First-principles data

Crystal; Symmetry; lab value; Method; Result
BaCoTaO5; C2/c; -; r2SCAN+U; "average partial charge on barium by Bader partitioning 1.62 e; average partial charge on cobalt by Bader partitioning 1.66 e; average partial charge on tantalum by Bader partitioning 3.03 e; average partial charge on oxygen by Bader partitioning -1.26 e"
Ce2Rh3Be; R-3m; -; r²SCAN; "unscreened Drude ħω_p 2.98 eV; lowest unscreened intraband plasma energy over electric-field directions 2.60 eV; lowest plasmon energy ħω_pl 13.81 eV; percentage of solar radiation absorbed by an opaque slab 40 %; T_vis of a 10 nm film 14 %; width of the hyperbolic region 0.00 eV"
olivine Mn2GeS4; -; density = 3.59 g/cm³ (orthorhombic, calculated from X-ray cell); r²SCAN; "shear modulus G 29.8 GPa; elastic modulus (E) 76.6 GPa; Poisson ratio 0.29; mass density 3.64 g/cm³; bulk modulus 58.9 GPa; Ranganathan–Ostoja-Starzewski anisotropy index 0.28"
RbNaCd3S4; Cm; -; r2SCAN+rVV10 shifted to the HSE06 gap; "n (λ = 589 nm, E at 20° to c) 2.21; refractive index along the b axis at 589 nm 2.29; index of refraction at 589 nm along a principal axis tilted 65° from a 2.34"